Simulation summary

When the (11-20) surface of K2CuCoH6 (P-3m1) (8.3 Å film) is calculated with SevenNet-l3i5 (machine-learned potential), the γ_surf is 0.30 J/m^2.

We ran r²SCAN on a (100) slab of tetragonal Cu2CaGeSe4 (I-42m) (9.1 Å film) and found that its γ_surf is 0.65 J/m^2.

When the (100) surface of PdFeOTe (P4/nmm) (7.7 Å film) is calculated with CHGNet 0.3.0 (machine-learned potential), the γ_surf is 0.39 J/m^2.

When the (010) surface of PbCd3Se2Te2 (Amm2) (10.1 Å film) is calculated with GGA-PBEsol, the γ_surf is 0.17 J/m^2.

When a (100) slab of monoclinic BeP2 (P21/c) (7.9 Å film) is calculated with r2SCAN+D3(BJ)-ATM, the γ_surf is 0.93 J/m^2.

When the (100) surface of ZrNbN (P4/nmm) (4.9 Å film) is calculated with r2SCAN+rVV10, the γ_surf is 2.68 J/m^2.

When the (100) surface of TiNi3 (I4/mmm) (5.3 Å film) is calculated with AM05 (remark: doubtful: it includes the strain energy of another functional's geometry), the γ_surf is 3.04 J/m^2.

When a (11-20) slab of hexagonal Hf2GeN (P63/mmc) (8.0 Å film) is calculated with GGA-PBEsol, the γ_surf is 1.91 J/m^2.

We ran optPBE-vdW on a (100) slab of orthorhombic UBN (Cmcm) (5.3 Å film) (remark: doubtful: it includes the strain energy of another functional's geometry) and found that its γ_surf is 2.66 J/m^2.

We ran GGA-PBEsol on a (0001) slab of hexagonal Zr3Y (P63/mmc) (10.4 Å film) and found that its γ_surf is 1.50 J/m^2.

We ran WC on a (001) slab of tetragonal AlP (P42/mnm) (15.6 Å film) (remark: doubtful: it includes the strain energy of another functional's geometry) and found that its γ_surf is 0.92 J/m^2.

We ran r²SCAN on a (010) slab of orthorhombic Mo3Ti (Cmmm) (9.0 Å film) and found that its γ_surf is 2.73 J/m^2.

We ran rev-vdW-DF2 on a (100) slab of monoclinic PdHf2Si2 (C2/m) (13.4 Å film) (remark: doubtful: it includes the strain energy of another functional's geometry) and found that its γ_surf is 2.32 J/m^2.

When a (100) slab of tetragonal Zn3BeTe4 (I-42m) (8.9 Å film) is calculated with GGA-PBEsol, the γ_surf is 0.91 J/m^2.

When a (001) slab of A15 Fe (9.4 Å film) is calculated with r2SCAN+rVV10 (remark: doubtful: it includes the strain energy of another functional's geometry), the γ_surf is 2.71 J/m^2. In experiments on Fe (Im-3m), the mean surface energy is 2.1 J/m² (generally measured just below the melting point).

When a (110) slab of β-Ni2P2O7 (5.0 Å film) is calculated with vdW-DF-cx (remark: not the ground state; doubtful: it includes the strain energy of another functional's geometry), the γ_surf is 0.96 J/m^2.

We ran r2SCAN+rVV10 on a (11-20) slab of trigonal GaMnMoC (P-3m1) (7.4 Å film) (remark: doubtful: it includes the strain energy of another functional's geometry) and found that its γ_surf is 2.41 J/m^2.

We ran HSE on a (001) slab of cubic Pd12Mo (Im-3) (3.7 Å film) (remark: doubtful: it includes the strain energy of another functional's geometry) and found that its γ_surf is 1.66 J/m^2.

We ran sX-LDA on the (10-10) surface of CsMgI3 (P63/mmc) (14.1 Å film) (remark: doubtful: it includes the strain energy of another functional's geometry) and found that its γ_surf is 0.09 J/m^2.

We ran SG4 on the (100) surface of Rb2AgBiCl6 (I4/m) (3.7 Å film) (remark: doubtful: it includes the strain energy of another functional's geometry) and found that its γ_surf is 0.20 J/m^2.

We ran r2SCAN-L on a (110) slab of cubic SrGeF6 (Fm-3m) (14.9 Å film) (remark: doubtful: it includes the strain energy of another functional's geometry) and found that its γ_surf is 0.59 J/m^2.

We ran GGA-PBEsol on the (110) surface of Pd3NiCu2 (P4/mmm) (4.1 Å film) and found that its γ_surf is 1.87 J/m^2.

When the (11-20) surface of SrGa5 (P6/mmm) (6.8 Å film) is calculated with r2SCAN+SOC (remark: doubtful: it includes the strain energy of another functional's geometry), the γ_surf is 0.58 J/m^2.

When a (110) slab of tetragonal Mg2SSe (I-42d) (10.2 Å film) is calculated with GGA-PBEsol, the γ_surf is 0.57 J/m^2.